r2SCAN meta-GGA run on Cu (Fm-3m), Ag-Cl pair (Ag on Cu's site and Cl on Cu's site), 108-site supercell, 4.34 Å apart, on lattice sites 4.37 Å apart, sharing 2 host neighbours finished: relaxation volume difference ΔΩ_rel (pair minus sum of isolated defects) = -0.1 Å^3, max. displacement of a matrix atom = 0.11 angstrom, net Bader charge of silver = -0.17 e, shortest Ag-Cu interatomic distance = 2.57 angstrom, off-centre shift of silver relative to its lattice site = 0.00 angstrom, net Bader charge of chlorine = -0.61 e